First-principles data

Crystal & Symmetry & System & measured & Method & Remark & Calculated band gap [eV] \\
\hline
C & Fd-3m & - & band gap = 5.5 eV (diamond, 300 K) & DFT (r2SCAN) & - & 4.3 \\
tetragonal CuPdPtHf & I$\bar{4}$m2, No. 119 & (100) slab, 5.9 Å slab & - & DFT (PBEsol) & - & 0.0 \\
monoclinic WCl$_4$ & C2/m, No. 12 & - & - & r2SCAN+rVV10 & - & 0.4 \\
orthorhombic Pd$_2$Co & Immm, No. 71 & - & - & PBEsol+SOC & - & 0.0 \\
rhombohedral SnInBr$_3$ & R3c, No. 161 & - & - & hybrid DFT (HSE06) & - & 2.1 \\
orthorhombic AlZn$_2$AgO$_4$ & Fmm2, No. 42 & - & - & hybrid DFT (HSE06) & - & 1.9 \\
monoclinic NbZrI$_6$ & C2/m, No. 12 & - & - & DFT (PBEsol) & - & 0.0 \\
orthorhombic ordered Mg$_{0.5}$Zn$_{0.5}$Te & Pna2$_1$, No. 33 & - & - & DFT (PBEsol) & - & 1.8 \\
orthorhombic SnSi$_3$C & Imm2, No. 44 & (010) slab, 3.8 Å slab & - & hybrid DFT (HSE06) & - & 0.0 \\
MgCuP & P4/nmm & (001) surface, 6.1 Å film & - & DFT (r2SCAN) & - & 0.5 \\
orthorhombic Bi$_3$YO$_4$Se$_2$ & Amm2, No. 38 & - & - & HSE03+SOC & - & 1.3 \\
triclinic NaSO$_4$ & P$\bar{1}$, No. 2 & (001) slab, 5.8 Å slab & - & DFT-LDA & - & 4.3 \\
RbTlIn2I3Cl & Pm & - & - & hybrid DFT (HSE06) & - & 2.7 \\
Zr6C2N & - & (101) film, about 10 Å thick ({301} on the underlying tetragonal axes), with B for the outermost C & - & HSE12s & - & 0.0 \\
tetragonal WCoSr$_2$O$_6$ & - & (100) slab, 11.0 Å slab & - & hybrid DFT (HSE06) & not the ground state & 2.2 \\
LiVSi2O6 & C2/c & - & - & hybrid DFT (HSE06) & - & 3.2 \\